First-principles data

According to LDA, θ-aluminium oxide (under uniaxial strain of +0.8% in the [010] direction) has a longest O bond length in the first coordination shell of 1.991 Å and an average strain perpendicular to the loading direction of -0.178 %.
According to GGA-PBEsol, TiGeO4 [P2_1/c] (under uniaxial strain of -3% in the [100] direction) has a longest O bond length in the first coordination shell of 1.958 Å and an average strain perpendicular to the loading direction of 0.984 %.
At the rev-vdW-DF2 level, Sn3GeO4 [Cm] (under uniaxial strain of -1% in the [001] direction) shows a longest O bond length in the first coordination shell of 2.278 Å and an average strain perpendicular to the loading direction of 0.092 %.
According to GGA-PBE, KBiZr2O6 [C2/m] (-0.75% biaxial strain in the (010) plane) has a longest O bond length in the first coordination shell of 2.111 Å and an εzz (z normal to the (010) plane) of 0.526 %.
At the GGA-PBEsol level, IrMoO5 [Amm2] shows a longest O bond length in the first coordination shell of 2.051 Å.
According to GGA-PBEsol, TaTiV2O8 [Cm] (-2% (001) biaxial strain) has a longest O bond length in the first coordination shell of 2.252 Å and an εzz (z normal to the (001) plane) of 1.748 %.
According to r²SCAN, SrCaTi2O6 [Cmmm] (-2% (001) biaxial strain) has a longest O bond length in the first coordination shell of 1.984 Å and an εzz (z normal to the (001) plane) of 1.499 %.
According to GGA-PBE, SnGeO4 [Pmn2_1] (-2% (010) biaxial strain) has a longest O bond length in the first coordination shell of 2.112 Å.
At the GGA-PBEsol level, ferroelectric orthorhombic zirconium oxide (+0.5% (001) biaxial strain) shows a longest O bond length in the first coordination shell of 2.257 Å and an εzz (z normal to the (001) plane) of -0.316 %.
At the GGA-PBE level, baddeleyite-type TaNO (under uniaxial strain of +1% in the [100] direction) shows a longest O bond length in the first coordination shell of 2.166 Å and an average strain perpendicular to the loading direction of -0.257 %.
At the r²SCAN level, Sr2OCl2 [Cmmm] (at 6 GPa) shows a longest O bond length in the first coordination shell of 2.358 Å and a ΔV/V of -10.47 %.
At the r²SCAN level, BaMgTe2O7 [Ama2] (under uniaxial strain of +3% in the [100] direction) shows a longest O bond length in the first coordination shell of 2.071 Å and an average strain perpendicular to the loading direction of -0.985 %.
According to GGA-PBE, TaNbO5 [P2/m] (+0.75% (001) biaxial strain) has a longest O bond length in the first coordination shell of 1.940 Å and an εzz (z normal to the (001) plane) of -0.423 %.
At the GGA-PBEsol level, WPO5 [Pnma] shows a longest O bond length in the first coordination shell of 1.859 Å.
According to GGA-PBE, NiSnNb2O8 [C2/m] (+0.5% (001) biaxial strain) has a longest O bond length in the first coordination shell of 2.153 Å and an εzz (z normal to the (001) plane) of -0.328 %.
At the GGA-PBEsol level, SnWO5 [Pmn2_1] (under uniaxial strain of -1.2% in the [001] direction) shows a longest O bond length in the first coordination shell of 2.062 Å and an average strain perpendicular to the loading direction of 0.327 %.
At the GGA-PBE level, Sn3SiO8 [Cmmm] shows a longest O bond length in the first coordination shell of 2.072 Å.
According to rev-vdW-DF2, BaPbO2 [Pma2] (under uniaxial strain of +2% in the [100] direction) has a longest O bond length in the first coordination shell of 2.248 Å and an average strain perpendicular to the loading direction of -0.550 %.
According to GGA-PBEsol, monocalcium ferrite (CaFe2O4) [Cmcm] (under uniaxial strain of +1% in the [001] direction) has a longest O bond length in the first coordination shell of 2.084 Å and an average strain perpendicular to the loading direction of -0.213 %.
At the GGA-PBE level, silicon(IV) oxide (SiO2) [C2] (P = 2.5 GPa) shows a longest O bond length in the first coordination shell of 1.645 Å and a ΔV/V of -4.935 %.
At the GGA-PBE level, MgZn3O4 [Pm] (P = 4 GPa) shows a longest O bond length in the first coordination shell of 2.002 Å and a ΔV/V of -2.942 %.
According to rVV10, WMoO6 [Pm] (+3% (001) biaxial strain) has a longest O bond length in the first coordination shell of 2.015 Å and an εzz (z normal to the (001) plane) of -4.079 %.
At the GGA-PBE level, Mg4Zn3O7 [Imm2] shows a longest O bond length in the first coordination shell of 2.180 Å.
At the GGA-PBE level, InScAl2O6 [P2_1/c] (-1% (001) biaxial strain) shows a longest O bond length in the first coordination shell of 1.857 Å and an εzz (z normal to the (001) plane) of 0.556 %.